Relaxed structures from a DFT study of V on Si's site at the Si core of the 30° Shockley partial in SiC (F-43m)

They can include metastable forms and reference structures, such as a clean host or a free molecule. Learned potentials proposed many of the starting structures, and made any amorphous part.

The defect in the dipole's cell (C288Si287V, charge -1, net moment 2 μB), relaxed in r2SCAN:
576
Lattice="16.4965 -15.1155 0.7512 15.6266 15.1155 -0.6638 0 0 12.3218" pbc="T T T"
C 9.608 7.23 -0.279
Si 20.341 5.346 -0.164
C 20.322 7.226 -0.169
Si 11.406 7.859 -0.19
Si 22.091 7.86 -0.224
C 11.428 9.745 -0.171
C 16.853 2.196 -0.056
Si 13.273 2.826 -0.093
Si 18.619 2.829 -0.08
C 13.224 4.709 -0.143
C 18.573 4.713 -0.123
Si 15.004 5.338 -0.122
C 14.988 7.223 -0.131
Si 16.767 7.851 -0.126
C 16.773 9.737 -0.101
Si 13.218 10.376 -0.105
Si 18.548 10.362 -0.119
C 18.572 12.248 -0.067
Si 11.667 0.301 0.04
C 13.276 12.264 -0.03
Si 15.066 12.897 -0.014
C 9.974 -0.361 0.115
Si 9.987 -2.251 0.23
Si 20.622 -2.192 0.166
C 24.168 -2.812 0.253
Si 8.252 -4.814 0.369
Si 24.287 -4.678 0.357
C 8.273 -2.993 0.363
C 6.463 -5.39 0.456
Si 4.706 -2.233 0.551
V 26.099 -2.16 0.661
C 4.737 -0.336 0.661
Si 3.049 0.319 0.748
C 31.687 -0.32 0.852
Si 29.927 0.315 0.909
C 3.238 2.211 0.917
C 26.341 -0.159 1.027
Si 5.058 2.823 0.976
Si 26.527 2.891 1.15
C 5.098 4.715 1.057
C 26.545 4.77 1.177
Si 6.905 5.324 1.187
Si 8.71 7.888 1.231
C 7.369 -0.5 1.261
C 8.785 2.147 1.317
C 24.744 2.369 1.272
C 10.526 4.703 1.326
Si 22.995 5.389 1.293
C 22.982 7.258 1.3
Si 10.565 2.812 1.383
Si 21.274 2.844 1.403
C 15.904 4.71 1.426
C 21.236 4.729 1.368
Si 12.315 5.336 1.379
Si 17.678 5.339 1.417
C 12.307 7.223 1.364
C 17.659 7.223 1.409
Si 14.092 7.854 1.406
Si 19.433 7.85 1.382
C 14.109 9.742 1.434
C 19.432 9.731 1.402
C 23.094 -0.304 1.486
Si 19.602 0.318 1.548
C 14.181 2.195 1.471
C 19.516 2.204 1.465
Si 15.952 2.825 1.472
Si 15.892 10.371 1.451
C 15.94 12.261 1.514
Si 17.722 12.895 1.501
C 12.524 -0.324 1.618
C 17.843 -0.318 1.58
Si 9.001 0.271 1.571
Si 14.279 0.31 1.581
Si 24.738 0.545 1.612
C 14.402 -12.898 1.701
Si 16.183 -12.272 1.677
C 16.231 -10.38 1.735
Si 18.016 -9.755 1.744
Si 16.217 -4.719 1.737
C 16.168 -2.833 1.686
Si 12.607 -2.209 1.706
Si 17.938 -2.203 1.68
Si 23.319 -2.166 1.74
Si 12.69 -9.735 1.786
C 12.689 -7.853 1.801
C 18.029 -7.864 1.765
Si 14.463 -7.23 1.768
Si 19.817 -7.238 1.797
C 14.443 -5.346 1.753
C 19.803 -5.348 1.776
Si 10.886 -4.733 1.818
Si 21.592 -4.712 1.817
C 10.853 -2.851 1.782
C 21.531 -2.822 1.759
Si 7.359 -2.302 1.843
C 23.416 -7.883 1.913
Si 9.135 -7.246 1.901
C 9.123 -5.377 1.912
C 25.222 -5.315 1.945
Si 5.576 -4.763 2.012
C 5.591 -2.891 2.04
Si 27.039 -4.7 2.109
Si 5.798 0.276 2.117
C 27.147 -2.843 2.275
Si 28.899 -2.213 2.287
C 2.193 -0.325 2.282
Si 0.444 0.315 2.334
C 29.044 -0.311 2.438
Si 27.312 0.358 2.53
C 5.989 2.155 2.506
C 27.391 2.257 2.674
Si 25.661 5.388 2.739
Si 7.816 2.748 2.779
Si 23.89 2.954 2.836
C 7.814 4.666 2.764
C 23.875 4.808 2.825
Si 9.607 5.327 2.837
C 9.609 7.232 2.801
C 22.163 2.226 2.945
C 13.221 4.705 2.937
Si 20.344 5.349 2.916
C 14.989 7.223 2.949
C 20.324 7.23 2.911
Si 11.407 7.857 2.891
Si 22.094 7.868 2.856
C 11.428 9.742 2.916
Si 22.23 0.33 3.037
C 11.483 2.184 2.965
C 16.856 2.197 3.023
Si 13.266 2.82 2.989
Si 18.62 2.831 2.999
C 18.575 4.715 2.957
Si 15.003 5.336 2.959
Si 16.769 7.852 2.954
C 16.78 9.74 2.979
Si 13.22 10.376 2.979
Si 18.559 10.368 2.961
C 18.604 12.26 3.011
C 15.19 -0.32 3.126
C 20.486 -0.308 3.116
Si 11.584 0.304 3.132
Si 16.945 0.312 3.107
C 13.29 12.266 3.065
Si 15.069 12.898 3.076
C 17.062 -12.902 3.207
Si 18.856 -12.274 3.216
C 13.508 -2.839 3.245
C 18.845 -2.831 3.246
Si 15.269 -2.205 3.214
C 9.79 -0.341 3.216
Si 13.534 -12.255 3.266
C 13.572 -10.365 3.311
C 18.906 -10.382 3.285
Si 20.702 -9.76 3.337
Si 15.348 -9.745 3.285
C 15.354 -7.857 3.304
Si 17.135 -7.232 3.302
C 11.784 -5.355 3.343
C 17.117 -5.345 3.286
Si 13.55 -4.722 3.294
Si 18.899 -4.718 3.3
Si 9.943 -2.218 3.315
Si 20.622 -2.194 3.257
C 10.03 -7.861 3.415
C 20.721 -7.863 3.351
Si 11.801 -7.233 3.353
Si 22.519 -7.232 3.424
C 22.523 -5.324 3.387
Si 24.326 -4.664 3.446
C 24.342 -2.739 3.381
C 6.455 -5.372 3.537
Si 8.217 -4.734 3.456
C 8.179 -2.816 3.454
Si 4.769 -2.241 3.627
Si 26.211 -2.175 3.731
C 4.95 -0.348 3.717
Si 3.148 0.304 3.811
C 31.665 -0.32 3.941
Si 29.914 0.321 3.999
Si 24.776 0.534 3.969
C 3.262 2.2 3.991
Si 5.073 2.813 4.048
C 26.426 -0.301 4.066
C 5.105 4.711 4.13
Si 26.541 2.913 4.237
C 26.549 4.782 4.262
Si 6.907 5.323 4.263
Si 8.71 7.881 4.313
C 8.751 2.128 4.416
C 24.783 2.352 4.354
C 10.518 4.693 4.408
C 21.233 4.731 4.449
Si 22.992 5.394 4.381
C 12.306 7.217 4.444
C 22.981 7.261 4.381
C 14.183 2.194 4.548
C 19.511 2.206 4.546
Si 10.552 2.798 4.47
Si 21.269 2.846 4.486
C 15.905 4.709 4.506
Si 12.312 5.329 4.461
Si 17.679 5.338 4.497
C 17.659 7.222 4.489
Si 14.093 7.85 4.486
Si 19.432 7.849 4.463
C 14.112 9.738 4.514
C 19.43 9.728 4.486
Si 15.896 10.369 4.53
C 23.195 -0.27 4.597
Si 14.283 0.309 4.642
Si 19.59 0.32 4.637
Si 15.953 2.825 4.551
C 15.949 12.259 4.593
Si 17.728 12.896 4.575
C 12.531 -0.327 4.665
C 17.835 -0.317 4.665
C 14.401 -12.896 4.786
Si 16.182 -12.269 4.76
C 16.231 -10.377 4.816
Si 18.016 -9.749 4.825
C 18.032 -7.858 4.845
Si 14.464 -7.228 4.85
C 14.443 -5.344 4.836
Si 16.217 -4.718 4.819
C 10.854 -2.856 4.837
C 16.166 -2.833 4.769
C 21.574 -2.806 4.832
Si 12.607 -2.212 4.772
Si 17.936 -2.202 4.763
Si 8.928 0.264 4.823
Si 12.693 -9.73 4.868
C 12.691 -7.85 4.884
Si 19.822 -7.232 4.878
C 19.814 -5.339 4.856
Si 10.886 -4.736 4.885
Si 21.607 -4.7 4.899
Si 23.371 -2.138 4.851
C 23.417 -7.883 4.992
Si 9.134 -7.248 4.963
C 9.124 -5.381 4.958
C 25.221 -5.324 5.033
Si 5.573 -4.768 5.104
Si 7.336 -2.295 5.105
Si 27.029 -4.721 5.192
C 5.579 -2.9 5.153
C 27.067 -2.829 5.298
C 2.207 -0.323 5.328
Si 28.885 -2.209 5.359
Si 0.453 0.316 5.391
Si 5.721 0.293 5.37
C 29.011 -0.312 5.531
Si 27.252 0.34 5.619
C 5.957 2.179 5.604
C 7.34 -0.488 5.684
C 27.38 2.236 5.746
C 7.808 4.674 5.846
Si 25.654 5.391 5.82
Si 7.797 2.763 5.87
Si 23.897 2.909 5.903
C 23.878 4.783 5.899
Si 9.606 5.325 5.918
C 9.609 7.23 5.882
Si 22.091 7.861 5.938
C 11.5 2.185 6.043
C 22.16 2.227 6.019
C 13.225 4.706 6.016
C 18.572 4.714 6.038
Si 15.005 5.336 6.039
Si 20.341 5.346 5.997
C 14.99 7.221 6.029
C 20.321 7.226 5.992
Si 16.768 7.85 6.035
Si 11.408 7.854 5.968
C 11.428 9.746 5.989
Si 18.55 10.362 6.042
Si 22.259 0.342 6.103
C 16.852 2.197 6.105
Si 13.273 2.824 6.067
Si 18.617 2.83 6.081
C 16.776 9.735 6.061
Si 13.222 10.37 6.055
C 18.576 12.247 6.095
C 13.276 12.261 6.131
Si 15.072 12.897 6.15
C 15.172 -0.319 6.208
C 20.5 -0.303 6.179
Si 11.667 0.301 6.2
Si 16.934 0.311 6.188
C 17.066 -12.903 6.282
Si 13.529 -12.265 6.347
Si 18.861 -12.275 6.291
C 13.496 -2.835 6.326
C 18.854 -2.829 6.321
Si 15.26 -2.204 6.294
Si 20.633 -2.188 6.33
C 9.974 -0.362 6.276
C 13.568 -10.373 6.392
C 18.908 -10.383 6.36
Si 20.704 -9.765 6.414
Si 15.346 -9.748 6.366
C 15.354 -7.859 6.385
C 20.721 -7.867 6.431
Si 11.796 -7.23 6.435
Si 17.135 -7.233 6.382
C 11.774 -5.349 6.425
C 17.119 -5.345 6.366
Si 13.544 -4.719 6.375
Si 18.902 -4.716 6.379
Si 9.987 -2.251 6.391
C 10.021 -7.849 6.497
Si 22.517 -7.237 6.505
C 22.519 -5.331 6.47
Si 8.251 -4.814 6.53
Si 24.318 -4.677 6.537
C 8.273 -2.993 6.524
C 24.321 -2.757 6.479
C 6.462 -5.39 6.618
Si 4.709 -2.233 6.713
Si 26.154 -2.174 6.815
C 4.738 -0.336 6.823
Si 3.05 0.319 6.91
C 31.686 -0.321 7.013
C 26.306 -0.284 7.131
Si 29.928 0.316 7.069
C 3.239 2.211 7.078
Si 5.058 2.822 7.137
C 5.098 4.715 7.218
Si 26.524 2.893 7.309
C 26.543 4.767 7.338
Si 6.904 5.322 7.348
C 7.369 -0.501 7.423
C 24.751 2.348 7.427
Si 8.71 7.875 7.396
C 8.785 2.146 7.477
Si 10.565 2.811 7.543
C 10.526 4.7 7.486
C 21.234 4.729 7.529
Si 12.316 5.331 7.538
Si 22.994 5.388 7.454
C 12.308 7.216 7.52
C 22.982 7.257 7.461
Si 19.433 7.85 7.543
C 14.18 2.194 7.632
C 19.514 2.205 7.625
Si 15.952 2.825 7.633
Si 21.272 2.844 7.564
C 15.904 4.709 7.588
Si 17.678 5.339 7.579
C 17.659 7.222 7.571
Si 14.094 7.85 7.565
C 14.111 9.738 7.593
C 19.432 9.731 7.564
Si 15.894 10.369 7.611
C 17.84 -0.318 7.74
C 23.086 -0.309 7.65
Si 9.001 0.271 7.732
Si 14.279 0.31 7.742
Si 19.598 0.319 7.708
C 15.943 12.258 7.674
Si 17.724 12.894 7.661
Si 16.185 -12.273 7.839
C 16.165 -2.834 7.844
Si 17.935 -2.204 7.837
C 12.523 -0.324 7.779
Si 24.728 0.526 7.762
C 14.403 -12.902 7.863
C 16.231 -10.381 7.896
Si 18.016 -9.755 7.905
Si 12.688 -9.737 7.947
C 18.03 -7.864 7.925
Si 14.462 -7.232 7.928
C 14.442 -5.347 7.913
C 19.807 -5.347 7.937
Si 16.216 -4.719 7.897
C 10.853 -2.851 7.943
C 21.55 -2.822 7.912
Si 12.607 -2.209 7.867
Si 23.334 -2.162 7.935
C 12.688 -7.855 7.962
Si 19.818 -7.237 7.959
Si 10.885 -4.733 7.979
Si 21.596 -4.711 7.982
Si 7.359 -2.302 8.004
C 23.415 -7.885 8.075
Si 9.133 -7.246 8.063
C 9.122 -5.377 8.074
C 25.22 -5.332 8.114
Si 5.576 -4.762 8.173
C 5.592 -2.891 8.202
Si 27.029 -4.728 8.269
C 27.065 -2.835 8.338
Si 5.798 0.275 8.278
Si 28.884 -2.221 8.431
C 2.192 -0.326 8.443
Si 0.442 0.314 8.495
C 29.03 -0.323 8.588
Si 27.292 0.316 8.687
C 5.989 2.154 8.667
C 27.377 2.223 8.819
Si 7.816 2.746 8.94
C 7.812 4.663 8.925
Si 25.659 5.386 8.9
Si 23.891 2.943 8.996
C 23.875 4.799 8.983
Si 9.607 5.321 8.998
C 9.608 7.222 8.962
Si 11.407 7.847 9.044
Si 22.093 7.868 9.017
C 11.482 2.184 9.126
C 22.161 2.224 9.104
C 13.22 4.705 9.098
C 18.574 4.715 9.118
Si 15.003 5.336 9.12
Si 20.343 5.349 9.077
C 14.989 7.222 9.11
C 20.323 7.23 9.072
Si 16.769 7.852 9.115
C 11.428 9.727 9.059
C 16.78 9.74 9.14
Si 13.216 10.37 9.135
Si 18.559 10.367 9.122
Si 22.22 0.328 9.201
C 16.855 2.197 9.184
Si 13.266 2.819 9.151
Si 18.619 2.83 9.161
C 13.275 12.261 9.207
C 18.604 12.259 9.173
Si 15.06 12.895 9.228
C 15.189 -0.321 9.287
C 20.478 -0.311 9.273
Si 11.584 0.303 9.294
Si 16.944 0.311 9.268
C 17.061 -12.904 9.368
Si 13.528 -12.269 9.423
Si 18.855 -12.275 9.377
C 18.904 -10.384 9.446
Si 15.344 -9.751 9.446
C 17.113 -5.348 9.445
C 13.507 -2.84 9.405
C 18.837 -2.834 9.397
Si 15.268 -2.206 9.374
Si 20.61 -2.199 9.409
C 9.79 -0.342 9.377
C 13.565 -10.376 9.471
Si 20.7 -9.763 9.499
C 15.351 -7.862 9.464
C 20.718 -7.867 9.513
Si 11.799 -7.235 9.514
Si 17.132 -7.236 9.462
C 11.783 -5.356 9.504
Si 13.549 -4.723 9.455
Si 18.894 -4.721 9.459
C 24.318 -2.753 9.55
Si 9.943 -2.218 9.476
C 10.029 -7.864 9.575
Si 22.515 -7.238 9.588
C 22.516 -5.332 9.55
Si 8.216 -4.734 9.617
Si 24.316 -4.678 9.618
C 8.179 -2.816 9.616
C 6.455 -5.372 9.699
Si 4.769 -2.242 9.788
Si 26.183 -2.205 9.896
C 4.949 -0.348 9.879
Si 3.146 0.303 9.972
C 31.657 -0.323 10.098
Si 24.77 0.516 10.129
C 26.415 -0.324 10.235
Si 29.903 0.312 10.163
C 3.261 2.198 10.152
Si 5.072 2.81 10.21
C 5.102 4.707 10.291
Si 26.537 2.9 10.395
C 26.547 4.773 10.418
Si 6.905 5.319 10.424
C 24.779 2.337 10.514
Si 22.992 5.391 10.54
C 22.981 7.259 10.54
Si 8.706 7.874 10.473
C 8.75 2.127 10.577
Si 10.552 2.798 10.631
Si 21.268 2.845 10.647
C 10.518 4.692 10.57
C 21.233 4.73 10.609
Si 12.311 5.33 10.622
C 12.304 7.219 10.604
Si 19.431 7.849 10.624
Si 14.091 7.851 10.646
C 19.429 9.728 10.648
C 23.182 -0.282 10.75
C 14.183 2.194 10.71
C 19.511 2.205 10.706
Si 15.953 2.825 10.712
C 15.904 4.709 10.668
Si 17.678 5.338 10.659
C 17.658 7.222 10.651
C 14.108 9.74 10.673
Si 15.892 10.37 10.69
C 15.941 12.259 10.748
Si 17.723 12.895 10.733
C 12.531 -0.327 10.827
C 17.834 -0.319 10.826
Si 14.283 0.309 10.804
Si 19.589 0.318 10.798
C 14.396 -12.903 10.943
Si 16.178 -12.273 10.92
C 16.165 -2.835 10.929
Si 12.608 -2.212 10.934
Si 17.933 -2.205 10.921
C 16.227 -10.381 10.977
Si 18.012 -9.753 10.986
Si 12.691 -9.735 11.029
C 12.689 -7.853 11.044
C 18.026 -7.863 11.006
Si 14.462 -7.231 11.01
Si 19.815 -7.238 11.039
C 14.442 -5.347 10.997
C 19.802 -5.347 11.016
Si 10.886 -4.737 11.046
Si 16.215 -4.72 10.979
C 10.854 -2.856 10.998
C 21.529 -2.815 10.972
Si 23.32 -2.166 11.009
Si 8.928 0.264 10.984
Si 9.134 -7.249 11.123
C 9.124 -5.381 11.119
Si 21.59 -4.709 11.06
C 23.412 -7.891 11.153
C 25.214 -5.342 11.19
Si 5.572 -4.768 11.266
Si 27.03 -4.737 11.341
C 5.578 -2.9 11.314
Si 7.336 -2.295 11.266
C 27.101 -2.891 11.362
Si 28.863 -2.225 11.514
C 2.204 -0.323 11.487
Si 5.72 0.292 11.531
Si 0.449 0.314 11.551
C 29.005 -0.32 11.692
C 7.34 -0.488 11.845
Si 27.248 0.333 11.804
C 5.956 2.179 11.766
C 27.383 2.242 11.898
Si 7.797 2.763 12.032
C 7.808 4.673 12.007
Si 25.656 5.388 11.98
Si 23.896 2.908 12.065
C 23.879 4.783 12.056
Si 9.605 5.327 12.08
C 11.499 2.186 12.205
C 22.159 2.226 12.179
C 20.5 -0.305 12.34
Si 22.261 0.34 12.262
C 17.063 -12.905 12.442
C 15.173 -0.32 12.37
Si 16.935 0.31 12.35
Si 13.527 -12.264 12.505
Si 18.858 -12.277 12.451
C 18.904 -10.387 12.52
Si 15.345 -9.749 12.528
C 15.353 -7.86 12.546
Si 17.133 -7.235 12.543
C 17.116 -5.347 12.527
Si 13.544 -4.72 12.536
Si 18.897 -4.719 12.54
C 13.497 -2.835 12.487
C 18.845 -2.832 12.482
Si 15.262 -2.205 12.456
C 13.568 -10.372 12.552
Si 20.7 -9.77 12.575
C 20.713 -7.877 12.591
Si 11.796 -7.23 12.595
C 22.496 -5.356 12.628
C 11.774 -5.349 12.585
C 10.021 -7.851 12.656
Si 22.506 -7.248 12.665
